BeFH (No. 24) (-2% biaxial strain parallel to (100)) was studied in HSE, where its theoretical minimum direct band gap equals 8.052 eV.